Simulation summary

According to r²SCAN, ZrSi2 (zirconium disilicide) in No. 63 (C49, cell axes c < a < b, [100] tensile loading with transverse stresses relaxed to zero) (remark: past the first instability in r2SCAN) has a lowest phonon frequency (over a small supercell's wavevectors without the translations, negative if imaginary, at 10% tensile strain) of -1.42 THz, a lowest phonon frequency (over a small supercell's wavevectors without the translations, negative if imaginary, at 12.5% tensile strain) of -3.73 THz and a lowest phonon frequency (over a small supercell's wavevectors without the translations, negative if imaginary, at 20% tensile strain) of -6.95 THz. According to r²SCAN, TaN (tantalum(III) nitride) in No. 187 (structure type WC, tensile axis ∥ [2-1-13], other σ_ij = 0) has a lowest phonon frequency (over a small supercell's wavevectors without the translations, negative if imaginary, at 10% tensile strain) of 3.47 THz and a lowest phonon frequency (over a small supercell's wavevectors without the translations, negative if imaginary, at 12.5% tensile strain) of 2.70 THz. According to r²SCAN, CoAl (cobalt monoaluminide) in No. 221 ([111] tensile test at a constant confining pressure of 8 GPa, other stresses relaxed, stress and strain measured from the hydrostatically compressed state) (remark: run without spin, though a magnetic state lies lower at the highest stress) has a lowest phonon frequency (over a small supercell's wavevectors without the translations, negative if imaginary, at 20% tensile strain) of 2.49 THz. At the r²SCAN level, TiAl (titanium monoaluminide) in No. 123 (L1₀ structure, shear on the (001) plane in the [110] direction, all other stress components relaxed) (remark: run without spin, though a magnetic state lies lower at the highest stress) shows a lowest phonon frequency (over a small supercell's wavevectors without the translations, negative if imaginary, at 14% shear strain) of 1.82 THz and a lowest phonon frequency (over a small supercell's wavevectors without the translations, negative if imaginary, at 17.5% shear strain) of 0.84 THz.